DFT results

When Hf2Zr2N3 (C2/m) is calculated with r2SCAN, the elongation of the equilibrium morphology is 1.03, the Wulff shape flatness is 1.034, the surface area fraction of the dominant form on the equilibrium crystal shape is 64 %, the weighted surface energy of the Wulff shape is 1.71 J/m², the formation energy E$_f$ of 5 nm NPs is -1.476 eV atom⁻¹ and the sphericity Ψ of the equilibrium particle shape is 0.83. We ran the study of a defect in HSE06 (in r2SCAN's lattice) on a Eu substitutional on Sn in monoclinic SnGe$_4$O$_9$ (C2, #5) and found that its HSE06 donor charge transition level below the conduction band minimum is 3.05 eV and its HSE06 depth of the defect's deepest level from the nearer band edge is 1.70 eV. We ran the study of doping limits (r2SCAN, against HSE06's band edges) on monoclinic Cu$_2$ZnIn$_2$S$_5$ (Cm, #8) and found that its E$_{CBM}$ − E$_{pin}$ for n-type doping is 0.195 eV and its p-type pinning level E$_{pin}$ − E$_{VBM}$ is 0.11 eV. In experiments on ZnGeP2 (I-42d), the formation enthalpy is -96.7 kJ/mol. When chalcopyrite zinc germanium diphosphide is calculated with r2SCAN, the formation energy from the elements is -0.29 eV atom⁻¹.